1. double perovskite Sr2YTaO6: PBE (remark: of the electrons alone, at long wavelengths) refractive index n 2.09, refractive index anisotropy (Δn) 0.0112
2. zincochromite (ZnCr2O4): HSE06+D3 bulk modulus B0 209 GPa [experimental value: bulk modulus 183.1 GPa (spinel)]